Calculated properties

[MACE-MPA-0 (machine-learned potential)] Sn6AuPd8 (space group R-3), Pd_i (q = 0) center, 30-atom cell, chemical potentials of the pure elements: defect formation energy = -0.8 eV
[DFT (r2SCAN)] In8P3As4Sb (space group R3m), V_In (q = 0) center (site 8 of 8), 48-atom cell, chemical potentials of the pure elements: defect formation energy = 4.4 eV
[MACE-MPA-0 (machine-learned potential)] AlCuRhTi (space group F-43m), V_Ti (q = 0) center, 32-atom cell, chemical potentials of the pure elements: defect formation energy = 1.5 eV
[DFT (r2SCAN)] ZrCs2Se3 (space group Cmcm), V_Se (q = 0) center (6-fold site), 24-atom cell, chemical potentials of the pure elements: defect formation energy = 4.0 eV
[PET-OMat-S (machine-learned potential)] AlIn3Sb4 (space group C2), V_Al (q = 0) center, 48-atom cell, chemical potentials of the pure elements: defect formation energy = 2.0 eV
[DFT (r2SCAN)] BiY4As2Se (space group P2/m), V_Y (q = 0) center (next to 3 As, 2 Bi and 1 Se), 32-atom cell, chemical potentials of the pure elements: defect formation energy = 3.4 eV
[SOGGA11] Ni9FeZr2 (space group P4/mmm), Zr_Ni (q = 0) center (site 4 of 4), 48-atom cell, chemical potentials of the pure elements (remark: doubtful: it includes the strain energy of another functional's geometry): defect formation energy = 1.6 eV
[hybrid DFT (HSE06)] Cu3CoTi4 (space group I4mm), Ti_Cu (q = 0) center (next to 4 Co, 4 Cu and 6 Ti), 32-atom cell, chemical potentials of the pure elements (remark: doubtful: it includes the strain energy of another functional's geometry): defect formation energy = 1.2 eV
[DFT-PBEsol] CuNi2TeO6 (space group R3), neutral Ni-on-Te antisite, 40-atom cell, from the pure elements: defect formation energy = 1.0 eV
[rVV10] ikunolite (Bi4S3), Bi_i (q = 0) center, supercell size: 28 atoms, chemical potential limit: Bi-rich: defect formation energy = 1.8 eV
[DFT (LDA)] Ga7P2As5 (space group Cm), V_As (q = 0) center (site 5 of 5), 28-atom cell, chemical potentials of the pure elements (remark: doubtful: it includes the strain energy of another functional's geometry): defect formation energy = 3.4 eV
[DFT (r2SCAN)] K2SiAs2 (space group Ibam), Ne_i (q = 0) center, 30-atom cell, chemical potentials of the pure elements: defect formation energy = 0.5 eV
[MS0] ZnCdMg2O4 (space group P4/mmm), V_O (q = 0) center (next to 1 Cd, 3 Mg and 2 Zn), 32-atom cell, chemical potentials of the pure elements (remark: doubtful: it includes the strain energy of another functional's geometry): defect formation energy = 4.4 eV
[SG4] HfZrTi3N5 (space group I4mm), neutral Ti-on-Hf antisite, 50-atom cell, from the pure elements (remark: doubtful: it includes the strain energy of another functional's geometry): defect formation energy = 0.3 eV
[PET-MAD-S 1.6 (machine-learned potential)] SiGe (space group R3m), V_Si (q = 0) center (site 8 of 8), supercell size: 48 atoms, chemical potential limit: Si-rich: defect formation energy = 2.8 eV
[r2SCAN+rVV10] Fe2Nb2Y (space group I4/mmm), Nb_Fe (q = 0) center, 25-atom cell, chemical potentials of the pure elements: defect formation energy = 1.4 eV